DFT results

[r2SCAN + defect scattering theory] cobalt monosilicide (P2_13), fluorine interstitial defect (F_i) (remark: not checked against measurements; only the initial slope, as a whole at.% may add far less; may not be converged with the cell's size; it's magnetic in only some functionals): residual resistivity per atomic percent in the dilute limit = 1470 μΩ cm per at.%
[B3LYP-D4/C-PCM with no outer waters] [La(NH3)(H2O)7]³⁺ complex in water, square antiprismatic, singlet: max. harmonic vib. freq. = 3840 cm^-1
[r2SCAN+rVV10] (NH2 + H)/AlN(10-10) (1 NH2 per top Al site, 1 H per top N site), etch step *Al + *NH2 + HF(g) → *Al-F + NH3(g) (HF turning NH2 into NH3), 0.93 nm² cell (remark: the saddle covers only a later part of the step): dipole change Δμ per cell along the outward surface normal (TS minus starting surface) = 0.04 e Å
[r2SCAN+rVV10//rev-vdW-DF2] elementary step acacH* → acac* + H* on the (10-15) surface of ruthenium, Hacac: acetylacetone (enol), acac: acetylacetonate (remark: not checked against measurements): Δ_rE for separately adsorbed species = -0.66 eV
[CCSD(T)//ωB97X-D3(BJ)] SnHI2 + H⁺ + 2e⁻ channel in the electron ionization of gas-phase SnH2I2 (remark: not checked against measurements): 0 K thermochemical limit for the reaction = 16.53 eV
[rev-vdW-DF2] SiN(CH3)2 adsorbate on (021)-oriented C49 TiSi2 terminated by its Si plane (lattice constants a < c < b): q_ads (Bader) = -0.05 e, Δφ on adsorption at 1.36 nm² per adsorbate = -0.62 eV, wavenumber of the stiffest harmonic adsorbate mode = 3001 cm^-1
[HSE06 ΔSCF on r2SCAN geometries] low-density amorphous structure of InGaZnO4 at 4.75 grams per cubic centimetre, metal with a share of the trapped electrons at an O vacancy (charge 0) (remark: not checked against measurements; a learned potential made the glass; most sites include a lasting rearrangement of the glass): Zn 2p core-level shift (CLS) averaged over 7 Zn sites and referenced to the mean Zn binding energy in the defect-free film = -0.07 eV, Zn 2p CLS (min. of 7 Zn sites, site BE minus average Zn BE in the defect-free film) = -0.84 eV, Zn 2p core-level binding energy shift relative to the Zn average in the defect-free film (maximum over 7 sites where the atom is Zn) = 0.47 eV, 1σ spread of the Zn 2p core-level binding-energy shift over 7 sites where that atom is Zn = 0.44 eV, mean Zn 2p core-level binding-energy shift over the 4 sites bonded to 2 O (relative to the Zn mean in the defect-free film) = 0.19 eV, mean Zn 2p core-level binding-energy shift over the 3 sites bonded to 3 O (relative to the Zn mean in the defect-free film) = -0.40 eV
[ωB97X-D3(BJ)] gaseous MoOCl(NH2)⁻, doublet, anion of: amidochlorooxomolybdenum: zero-point energy = 0.755 eV, lowest harmonic vibrational frequency = 128 cm^-1, ω_max (harmonic) = 3647 cm^-1
[CCSD(T)//ωB97X-D3(BJ)] dissociative electron ionisation of an isolated InF(OH)2 molecule into In(OH)2⁺, atomic fluorine and 2 outgoing electrons (remark: not checked against measurements): 0 K thermochemical limit for the reaction = 12.36 eV
[ωB97M-V//r2SCAN+rVV10] MgCp2 adsorbed on β-Si3N4(0001) with 6.0 OH and 6.0 NH per nm², coverage 0.67 per nm², intact (remark: not checked against measurements; the surface is metastable, as it has a lower form): electronic adsorption energy ΔE_ads, exothermic negative = -0.73 eV
[RPBE + dilute-defect thermodynamics with r2SCAN vibrations] Al3Zr4 (P6/mmm), aluminum vacancy defect (v_Al) (remark: the same calculation in r2SCAN missed its lab check on diffusion in compounds): log₁₀ of the thermal-equilibrium defect concentration per lattice site at 400 °C at exact stoichiometry = -14.1, base-10 logarithm of the equilibrium number of defects per lattice site at 400 °C in off-stoichiometric material with 0.2 at.% excess aluminum = -18.0, base-10 logarithm of the equilibrium number of defects per lattice site at 400 °C in off-stoichiometric material with 0.2 at.% excess zirconium = -10.1
[RPBE//rev-vdW-DF2] HCOO* on CH2CHCH2-precovered Mo(110), 2.7 CH2CHCH2 nm⁻², 1.12 nm² cell (remark: the same calculation in rev-vdW-DF2 missed its lab check on clean surfaces): ΔE_form with H2O, CH4 and H2 gases as the energy reference = 1.16 eV, ΔE_ads relative to the clean surface (positive = weaker adsorption) = 0.18 eV
[PBEsol on r2SCAN geometries] W2C (P-31m), Ti migration by the vacancy mechanism, on W's site, paired with a vacancy of W (remark: the same calculation in r2SCAN missed its lab check): E_a for diffusion at constant c_v = 3.05 eV
[ωB97M-V/SMD//B3LYP-D4] Si–Si scission of SiH(SiH3)2-SiH3 (a cluster representing silicon) by HF in combination with HCl in aqueous medium, 3 further explicit waters, etchant at 1 mol/L, its parts already together, direct path with no adduct (remark: this method missed its lab check): gas-phase electronic energy term in the Gibbs free energy barrier ΔG‡ at 25 °C = 77.6 kJ/mol, continuum solvation contribution to the Gibbs energy of activation at 25 °C = 2.9 kJ/mol, zero-point vibrational energy (ZPVE) contribution to the Gibbs energy of activation at 25 °C = -0.1 kJ/mol, thermal enthalpy contribution to the Gibbs free energy of activation at 25 °C = 4.2 kJ/mol, entropy correction (-TΔS) to the Gibbs activation energy at 25 °C = 45.0 kJ/mol
[r2SCAN+rVV10] wurtzite Al0.67Sc0.33N(0001) film sandwiched between two Mo(110) electrodes under short-circuit boundary conditions, 10 cation planes thick, ordered alloy with zigzag chains of the rarer cation, bcc Mo strained to fit the film, abrupt single-domain model, planes counted from the interface that the polarization points away from (remark: not checked against measurements): cation–anion polar displacement along the film normal in cation plane 7 = 0.52 Å, cation–anion polar displacement along the film normal in cation plane 8 = 0.52 Å, cation–anion polar displacement along the film normal in cation plane 9 = 0.51 Å, cation–anion polar displacement along the film normal in cation plane 10 = 0.54 Å
[ωB97X-D3(BJ)] gaseous Si(NEt2)(OMe)2⁻, singlet, anion of: (diethylamido)dimethoxosilicon: zero-point energy = 6.071 eV
[r2SCAN+rVV10] amorphous phase of GeS2, reaction Ge-S + HF → Ge-F + H-S of one molecule with one Ge-S bond, at one 2.23 Å bond picked as typical, with the attacked Ge bonded to 4 S, and the leaving S to 2 Ge at an angle of 109° to the bond (remark: this method missed its lab check on reaction energies; a learned potential made the glass): energy of reaction from the separated gas molecule and glass, negative when energetically favored = 0.19 eV
[HSE06 on r2SCAN+rVV10 geometries] vacuum-separated HfO2 (112) slab containing 8 cation planes and constructed from the tetragonal structure (space group P42/nmc), indexed on a 3.6 × 3.6 × 5.2 Å cell, bare (remark: this method missed its lab check; it may have no barrier to the lower form; only metastable; the k-mesh can miss a band edge): ionisation energy I from bulk E_v at the face with higher E_vac = 6.92 eV, bulk-referenced IP of the surface with the lower vacuum energy = 6.89 eV
[r²SCAN] α-titanium, silicon on a lattice site (Si_Ti) (remark: the same calculation in PBEsol missed its lab check): isotropic elastic dipole (positive for lattice expansion) = -5.3 eV
[r2SCAN-D4//ωB97X-D3(BJ)] the gas-phase dissociative ionization e⁻ + RuCp(CO)2 → Ru(CO)2 + Cp⁺ + 2 e⁻ (remark: not checked against measurements): 0 K thermochemical limit for the reaction = 12.23 eV
[transition-state theory on rev-vdW-DF2//r2SCAN+rVV10] bare (111) face of copper, reaction RuCp2 → C10H9Ru* + H* (by C-H scission; RuCp2 = bis(cyclopentadienyl)ruthenium) at a full inhibitor layer of pyridine (bound by pyridine → C5H4N* + ½ H2; 4.7 per nm²), 1.48 nm² cell, gas at 10 Pa (remark: not checked against measurements; from a constrained structure, not a true saddle; the inhibitors move aside, over an unknown barrier; with estimated vibrations): Arrhenius activation energy for reaction from the adsorbed state (250 °C) = 4.57 eV, log10 k_fwd (k_fwd in s⁻¹, adsorbed reactant) at 250 °C = -31.3, decadic logarithm of the reaction probability per incident molecule at 250 °C = -43.8
[HSE06] 4H-carborundum (P6_3mc), yttrium-for-silicon substitution (Y_Si), in its lowest form at each charge (remark: the spin is unsure; not checked against measurements): (+1/0) charge transition level above the VBM at -1.5% hydrostatic volume change = 0.238 eV, (+1/0) charge transition level above the VBM at +1.5% hydrostatic volume change = 0.217 eV, CTL (+1/0) referenced to the valence band edge, -2% in-plane biaxial strain on (001) = 0.194 eV, CTL (+1/0) referenced to the valence band edge, +2% in-plane biaxial strain on (001) = 0.088 eV, defect level E(+1/0) − E_v in the most stable orientation, uniaxially stressed along [100] to -1% strain = 0.167 eV, defect level E(+1/0) − E_v in the most stable orientation, uniaxially stressed along [100] to +1% strain = 0.184 eV
[r²SCAN] gallium zinc oxide (amorphous, 5 Ga per 1 Zn), Ga atom (bonded to 4 O; to 5 O without the defect; 2.30 Å from the defect) at an O vacancy (charge 0; the missing O was bonded to 3 Ga; nearest metals Ga at 1.6 Å, Ga at 1.6 Å, Ga at 2.3 Å, Ga at 3.3 Å and Ga at 3.7 Å) (remark: not checked against measurements; a learned potential made the glass; with the core hole its sign may differ): initial-state gallium 1s core-electron binding energy minus its mean value in the film without defects = -0.04 eV, initial-state ΔBE(Ga 1s) vs. the same atom without the defect = 0.17 eV
[ωB97M-V//ωB97X-D3(BJ)] the gas-phase abstraction MoOCl4 + H → MoOCl3 + HCl: Eckart tunneling correction factor for the highest transition state at 100 °C = 1.1, Eckart tunneling correction factor for the highest transition state at 200 °C = 1.1, Eckart tunneling correction factor for the highest transition state at 300 °C = 1, Eckart tunneling correction factor for the highest transition state at 400 °C = 1